First-principles data

1. a-SiO₂ with an OH site density of 4.1 sites/nm², reaction O-H* + HfCp2Me2 → O-Hf(C5H5)2Me* + CH4 (HfCp2Me2 = bis(cyclopentadienyl)dimethylhafnium) at a full inhibitor layer of bis(dimethylamino)dimethylsilane (bound by SiMe2(NMe2)2 + H* → SiC4H12N* + C2H7N; 2.1 per nm²), less one molecule per cell,, 1.45 nm² cell: r²SCAN+rVV10 (remark: one patch of a glass that a learned potential made; the reference layer relaxed to a lower form; the slab has a lower form) partial charge of the reacting O atom at the transition state from Bader analysis -1.53 e, partial charge of the reacting H atom at the transition state from Bader analysis 0.53 e, partial charge of the reacting Hf atom at the transition state from Bader analysis 2.21 e, partial charge of the reacting C atom at the transition state from Bader analysis -0.52 e